First-principles data

Ti4H7F in P-43m by PBEsol → total magnetic moment per atom 0.14 μB/atom
(1 0 0) Mn1 P1 Pd1 surface in P4/nmm, 3.6 Å thick by r²SCAN → total magnetic moment per atom 1.33 μB/atom